Calculated properties

monoclinic Pd2CuSn4 in C2/m by r2SCAN+D3(BJ)-ATM → near-Fermi-level density of states (DOS, window half-width ≈ 0.4 eV) 0.357 states/eV per atom
orthorhombic Be2Hf in Cmmm by DFT (PBEsol) → near-Fermi-level density of states (DOS, window half-width ≈ 0.4 eV) 0.585 states/eV per atom
monoclinic HfTa2SnSe8 in P2/m by optB88-vdW → near-Fermi-level density of states (DOS, window half-width ≈ 0.4 eV) 0.240 states/eV per atom
tetragonal TiMoC in I41md, vanadium on the Mo site, 1/10 substitution by HISS → near-Fermi-level density of states (DOS, window half-width ≈ 0.4 eV) 0.332 states/eV per atom
orthorhombic ScTeS in Cmcm, neutral Sc vacancy, simulation box of 36 atoms by hybrid DFT (HSE06) → near-Fermi-level density of states (DOS, window half-width ≈ 0.4 eV) 0.154 states/eV per atom
tetragonal MoPtPdNi in P4mm, neutral Pt on the Ni site, simulation box of 32 atoms by HSE03 → near-Fermi-level density of states (DOS, window half-width ≈ 0.4 eV) 0.607 states/eV per atom
tetragonal Y8InSn5 in I-4, neutral Y on the Sn site (site 2 of 2), simulation box of 28 atoms by DFT (PBEsol) → near-Fermi-level density of states (DOS, window half-width ≈ 0.4 eV) 0.806 states/eV per atom
tetragonal La6YSe8 in I4/mmm by DFT (r2SCAN) → near-Fermi-level density of states (DOS, window half-width ≈ 0.4 eV) 0.491 states/eV per atom
trigonal Sc3FeIn3Ge2 in P31m, neutral Sc on the Ge site, simulation box of 27 atoms by DFT (PBEsol) → near-Fermi-level density of states (DOS, window half-width ≈ 0.4 eV) 0.753 states/eV per atom
orthorhombic SrPtZn in Pnma by r2SCAN+SOC → near-Fermi-level density of states (DOS, window half-width ≈ 0.4 eV) 0.321 states/eV per atom
Zr2S3 in P-31c by GFN1-xTB (tight binding) (remark: doubtful: it relaxed to a cell whose proportions differ from the given one's by over 8%) → near-Fermi-level density of states (DOS, window half-width ≈ 0.4 eV) 2.598 states/eV per atom
orthorhombic TiV2C2 in Immm, N on the C site, x_N = 7.14% by r2SCAN-L → near-Fermi-level density of states (DOS, window half-width ≈ 0.4 eV) 0.446 states/eV per atom
triclinic In4N2PAs in P1, O on the N site (site 1 of 2), 1/8 substitution by DFT (r2SCAN) → near-Fermi-level density of states (DOS, window half-width ≈ 0.4 eV) 0.094 states/eV per atom
tetragonal HfNbZn2 in P4/mmm by mBEEF → near-Fermi-level density of states (DOS, window half-width ≈ 0.4 eV) 0.597 states/eV per atom
orthorhombic Y2Pd3PtGe4 in C222, Cd on the Pd site (5-fold site), 1/9 substitution by DFT (r2SCAN) → near-Fermi-level density of states (DOS, window half-width ≈ 0.4 eV) 0.462 states/eV per atom
tetragonal MgY2Cu2 in P4/mbm, neutral Y interstitial, simulation box of 30 atoms by hybrid DFT (HSE06) → near-Fermi-level density of states (DOS, window half-width ≈ 0.4 eV) 0.588 states/eV per atom